Computed values

When the reaction S-S + HBr → S-Br + H-S of one molecule with one S-S bond in GeS<sub>2</sub> with an amorphous structure (at one 2.06 Å bond picked as typical, with the attacked S bonded to 1 S and 1 Ge, and the leaving S to 1 S and 1 Ge at an angle of 102° to the bond, in the product) is calculated with r²SCAN+rVV10 (remark: a learned potential made the glass), the net Bader charge of the sulfur atom under attack is -0.22 e, the AIM charge on the departing sulfur atom is -0.28 e, the Bader charge on the Br atom of the molecule is -0.20 e and the Bader charge on the transferred H atom is 0.04 e.